First-principles data

1. hydroxylated monoclinic ZrO2(-111), with 4.5 bridging OH per nm², F atom (bonded to W; one of 3 alike) of intact adsorbed WF6, coverage 0.75 per nm²: r2SCAN ΔSCF on r2SCAN+rVV10 geometries (remark: not checked against measurements; a bond of the surface opens; less sure, as electrons probably drifted into a level that the hole pulls down) F 1s core-electron binding energy shift (ΔCEBE) relative to F bound to W in an isolated WF6 molecule -3.50 eV, core-hole screening part of the F 1s CLS relative to F bonded to W in an isolated WF6 molecule -1.48 eV
2. am-SiO2 with a surface OH concentration of 4.1 per nm², F atom (in a molecule with no bond to the surface; bonded to C; F-C 1.31 Å; one of 4 alike) of intact adsorbed hexafluorobutadiene, coverage 0.69 × 10¹⁴ cm⁻²: r2SCAN ΔSCF on r2SCAN+rVV10 geometries (remark: not checked against measurements; one small patch, and a learned potential made the glass; the surface is metastable, as it has a lower form) F 1s binding energy shift with respect to the F–C (1.31 Å) F of the free C4F6 molecule -0.78 eV, initial-state part of the F 1s shift (relative to F bonded to C in gaseous C4F6, F-C 1.31 Å) 0.04 eV, final-state (screening) part of the F 1s shift (relative to F bonded to C in gaseous C4F6, F-C 1.31 Å) -0.82 eV
3. hexagonal lanthanum oxide, fluorine atom occupying an oxygen lattice site next to an yttrium atom occupying a lanthanum lattice site, charge +1, on the O site with 6 La at 2.73 Å, atom: F with 5 La at 2.76 to 2.85 Å, 1 Y at 2.86 Å and 6 O at 3.01 to 3.12 Å, part of the defect: HSE06 ΔSCF on r2SCAN geometries (remark: such values missed their lab check, which had only other elements) F 1s binding energy minus that of fluorine substituting for oxygen in charge state +1 -0.14 eV
4. surface-fluorinated (-111)-oriented monoclinic HfO2 (fluorine areal density 18.3 nm⁻²), F atom (bonded to Hf of the surface) of reacted SF4 (split into F3S (with no bond to the surface) and F (on Hf)), coverage 0.76 × 10¹⁴ cm⁻²: r2SCAN ΔSCF on r2SCAN+rVV10 geometries (remark: not checked against measurements; the surface is metastable, as it has a lower form; other products may be lower) E_B(F 1s) minus mean E_B of the 4 F bonded to S in gaseous SF4 -2.45 eV, initial-state effect on the fluorine 1s binding-energy shift with respect to F bound to S in gas-phase SF4, an average over 4 such atoms -0.52 eV, core-hole screening (final-state) term of the F 1s shift relative to F bonded to S in gaseous SF4, a 4-atom average -1.93 eV
5. AlN(0001) with H2O adsorbed on a quarter of the first-layer Al atoms and OH on all the others, F atom (no bond to the surface; accepting 3 H bonds from O) of reacted HF (split into F (with no bond to the surface) and H (on O)), coverage 1.00 × 10¹⁴ cm⁻²: HSE06 ΔSCF on r2SCAN+rVV10 geometries (remark: not checked against measurements; the slab has an unscreened polarization field; the surface is metastable, as it has a lower form; other products may be lower) F 1s core-electron binding energy shift (ΔCEBE) relative to F bound to H in an isolated HF molecule -5.19 eV
6. bare (010)-oriented β-Ga2O3 surface, F atom (bonded to C; F-C 1.32 Å; one of 3 alike) of intact adsorbed hexafluoroacetylacetone (enol), coverage 0.73 × 10¹⁴ cm⁻²: HSE06 ΔSCF on r2SCAN+rVV10 geometries (remark: not checked against measurements; the surface is metastable, as it has a lower form; at best metastable, as a reacted form is lower; a bond of the surface opens) F 1s binding energy shift with respect to F bonded to C in Hhfac vapor, average of 3 like atoms -0.05 eV